Simulation summary

With HSE06 + one-dimensional multiphonon theory, we obtain for a B antisite on the N site (BN) in boron nitride (BN) [F4̄3m, no. 216] (net magnetization 1 μB (q = -1), 0 μB (q = -2)) (remark: the carrier changes its orbital on the way; from an extrapolated curve; other routes probably dominate; such values missed their lab check badly, and real capture can be far faster) a direct NMP hole capture cross section, 300 K, charge state -2 of 1.8e-23 cm², a direct NMP hole capture cross section, 150 K, charge state -2 of 3.2e-23 cm², a direct NMP hole capture cross section, 450 K, charge state -2 of 1.8e-23 cm², a nonradiative hole capture coefficient at 300 K, direct multiphonon emission, for a centre initially in charge state -2 of 2.1e-16 cm³/s and an Ea of the hole-capture cross-section σp(T) around 300 K (initial charge state q = -2) of -0.01 eV.

With r²SCAN+rVV10//rev-vdW-DF2, we obtain for SiH₂Cl₂* ⟶ SiH₂Cl* + Cl* on a 5.1 nm⁻² F-precovered, Si-terminated IrSi(011) surface (b < a < c) (slab area 1.57 × 10⁻¹⁴ cm² per cell) (remark: the same calculation in rev-vdW-DF2 missed its lab check on clean surfaces' barriers; it may split as it lands; only an estimate, as no saddle converged) an Ea from the adsorbed reactant of 0.72 eV.

With RPBE//rev-vdW-DF2, we obtain for the reaction Ru(CH2CHCHCH2)(PhEt)* + O* → Ru(PhEt)* + CH2CHCHCH2O* on Ru(0001) precovered with 7.5 O per nm² (1.59 nm² cell, PhEt: ethylbenzene) (remark: an adsorbate's ring lies on the surface, and has nearly left its metal; an adsorbed state may be short-lived; the barrier may be far too high, as the path may not begin at the reactant's lowest pose; only an estimate, as no saddle converged) an activation energy relative to the separately adsorbed reactants of 1.72 eV.

With HSE06-D3(BJ)//r²SCAN+rVV10 with a ωB97M-V cluster correction, we obtain for the etch step (*Ge)2(*SiH)Ge(OH) + H2O(g) + H2O(g) → (*Ge)(*SiH)Ge(OH)2 + *GeH + H2O(g) (H2O breaking the Ge-Ge back bond, with a second H2O as the proton's relay) on Si₀.₅Ge₀.₅(100)-2×1 with one H saturating the dangling bond of each dimer atom (simulation box with 1.22 nm² in-plane area) (remark: not checked against measurements; one random arrangement of the alloy) a pre-reaction coadsorption energy of the two molecules (negative values indicate binding) of -0.93 eV, an overall reaction energy (isolated reactants to isolated products) of 0.38 eV, an E(adsorbed products) − E(separated reactants) of -0.09 eV and an energy required to desorb the volatile reaction product of 0.47 eV.

Calculations on B–N bond breaking in the BN model cluster B(NH₂)(OH)–NHB(NH₂)₂ by HF in water (plus 3 explicit H2O, etchant conc. 1 M, proceeding associatively) with B3LYP-D4/C-PCM (remark: this method missed its lab check; probably overstates the barrier, as another protonated group would leave first) yield a Gibbs free energy at 25 °C of the upper point relative to the lower point (points taken from the ωB97M-V barrier) of 39.7 kJ/mol.

With PBEsol, we obtain for the band of the bend of CH bonded to two C and Ir (mixed with the C-C stretch of CH bonded to two C and Ir; the highest in wavenumber of 5 such; 2 modes per cell) at the reacting site before the step C5H5* + H* → CpH (earlier: CpH dissociates at a bond to H) on bare (111)-oriented Ir (computational cell 1.0 nm² in area) (remark: such values missed their lab check in r2SCAN+rVV10) an intensity-weighted mean harmonic frequency of 1335 cm⁻¹.

With HISS, we obtain for N on Si's site with added H near the interface of nitrided SiO2 on Si(001) (in the silicon, 7.6 Å away from interface 1) (remark: one site in one model; shallow levels aren't counted; the passivant doesn't stay bonded at the defect) a stable charge state throughout the Si band gap of 0.00 e.

With r²SCAN, we obtain for an H atom (of a hydroxyl; nearest O at 0.976 and 2.65 Å; its O has Ga at 2.01 Å (which has 5 O), Zn at 2.02 Å (5 O), Ga at 2.21 Å (5 O); H at 1.83 Å) at two interstitial H from a split H2 (charge 0; as one H on metal and a hydroxyl; the metals nearest to either H are Zn at 1.6 Å, Ga at 2.4 Å, Zn at 2.5 Å, Ga at 2.6 Å and Zn at 2.7 Å) in amorphous InGaZnO4 of low density (5.53 g/cm³) (remark: such values missed their lab check, which had only other elements; a learned potential made the glass) a nuclear quadrupole coupling constant C_Q of ²H of 0.267 MHz and an asymmetry parameter of the nuclear quadrupole interaction of 0.02.

Calculations on the reaction Al(CH3)F* → AlF* + CH3* on Al-terminated Ni2Al3(10-11) with optB88-vdW//rev-vdW-DF2 (remark: the same calculation in rev-vdW-DF2 missed its lab check; the barrier may be too low, as DFT didn't follow the whole path) yield an Ea from the adsorbed reactant of 0.48 eV.

Calculations on the Hf-C pair (HfSi–CO) in alpha-quartz silica (most stable geometry for each charge state) with r²SCAN (remark: the pair may not be bound; the supercell may bias an open shell's anisotropy; not checked against measurements) yield a minimum principal component of the elastic dipole tensor for q = 0 (positive = expansive) of 0.7 eV, a second-largest principal component of the elastic dipole tensor for charge state 0 (positive if the defect expands the lattice) of 6.6 eV and a maximum eigenvalue of the elastic dipole tensor Pij for q = 0 (positive = expansive) of 14.1 eV.

Calculations on an O atom (bonded to 3 Ga; 2.67 Å from the defect) at interstitial H (charge -1; as H on metal; nearest metals Zn at 1.6 Å, Ga at 1.7 Å, Ga at 3.1 Å, Zn at 3.2 Å and Zn at 3.4 Å) in amorphous gallium-zinc oxide (1:5 Ga:Zn) with HSE06 on r²SCAN geometries (remark: such values missed their lab check; a learned potential made the glass; usually not the lowest form at this charge) yield a C_Q(¹⁷O) of 5.12 MHz.

With HSE06, we obtain for the Si-Mg pair (SiAl–MgAl) in α-alumina (charge -1, spin 1/2, about C1 symmetry, nucleus: Al with 6 O at 1.83 to 2.01 Å, 3.37 Å from the atom with the most spin) (remark: this charge is never the stable one; the isotropic part lacks core polarization) a principal ²⁷Al hyperfine coupling of smallest magnitude of 19.5 MHz, a principal ²⁷Al hyperfine coupling of second-largest magnitude of 19.7 MHz and a principal ²⁷Al hyperfine coupling of largest magnitude of 23.1 MHz.

Calculations on a free-standing (110) slab, 0.64 nm thick, of hafnium nitride (HfN) [Fm3̄m, no. 225] (number of atomic layers: 4, T: 300 K, transport axis: [11̄0]) with RPBE on rescaled r²SCAN geometries (remark: not checked against measurements; functionals differ widely on its moments; another spin state competes) yield a ballistic-limit G/W (chemical potential shift Δμ = -0.2 eV) of 6.22 G₀/nm, a ballistic-limit G/W (chemical potential shift Δμ = -0.1 eV) of 6.00 G₀/nm, a ballistic-limit G/W (chemical potential shift Δμ = +0.1 eV) of 6.91 G₀/nm and a ballistic-limit G/W (chemical potential shift Δμ = +0.2 eV) of 7.73 G₀/nm.

Calculations on the reaction SiICH2CHCH2* → SiCH2CHCH2* + I* on Ni/Si-terminated NiSi(010) (axes b < a < c) with rev-vdW-DF2 (remark: this method missed its lab check) yield an Ea from the adsorbed reactant of 0.12 eV.

Calculations on a rutile-type GeO₂(110) slab with 8.4 HCl per nm² adsorbed on its originally bare surface (periodic surface cell, 1.07 nm² in area) with r²SCAN+rVV10 (remark: sensitive to the slab's thickness) yield a vacuum-level shift ΔE_vac from the unmodified surface, with the slab-interior potential as reference of 0.35 eV.

Calculations on interstitial H in amorphous Ga-Sn-Zn-O with an Ga:Sn:Zn atomic ratio of 1:2:4 (mean over the 3 sites having 1 Ga and 1 Zn as neighbours) with HSE06 (remark: a learned potential made the glass; not checked against measurements) yield a lowest barrier for a single H hop between metal atoms, charge state -1 of 1.08 eV.